Calculated properties

DFT-HSE06 predicts that monoclinic Fe2Co3Ga (C2/m, No. 12) (remark: doubtful: the cell and its end members may not have kept one structure) has an energy of mixing from Co5Ga and Fe5Ga in the C2/m structure of -123.8 meV/atom.